DFT results

| Compound | Space group | Functional | Bulk modulus B_0 [GPa] |
|---|---|---|---|
| YCoW2O8 | P-1 | r2SCAN+U | 158 |
| orthorhombic ordered ZnTe0.8S0.2 | No. 44 | r2SCAN+rVV10 | 56 |
| tetragonal La3 N6 Ti2 | No. 139 | r2SCAN | 163 |
| perovskite holmium scandate | - | r2SCAN | 182 |
| cubic C27 Co1 Si26 | No. 216 | r2SCAN | 224 |
| BaSrSb3 | Pnna | r2SCAN+rVV10 | 35 |
| cubic Ag1 In3 Sc4 | No. 229 | r2SCAN | 77 |
| monoclinic In1 Mo1 O4 | No. 13 | r2SCAN+rVV10 | 173 |
| Ba2NbN3 | C2/c | r2SCAN | 67 |
| cubic Au1 In1 Zr1 | No. 216 | r2SCAN | 119 |
| Hf6CoBi2 | P-62m | r2SCAN | 122 |
| tetragonal Ba1 Ga2 Mg2 N4 | No. 83 | r2SCAN+rVV10 | 131 |
| γ-CuTi-type TiAg | - | r2SCAN | 115 |
| monoclinic C3 La2 N6 | No. 15 | r2SCAN | 90 |
| Cd5TeSe4 | I-4 | r2SCAN+rVV10 | 51 |
| CrAu5 | Cmmm | r2SCAN | 144 |